First-principles data

We ran DFT (r2SCAN) on the (P_Ge + F_i) complex in diamond-cubic Ge (at the measured lattice, charge 0, C3v symmetry, local vibrational mode: the highest of 2, 2-fold degenerate) (remark: the cell may be too small) and found that its harmonic wavenumber is 338 cm-1 and its harmonic wavenumber (64-site cell, one k-point) is 345 cm-1.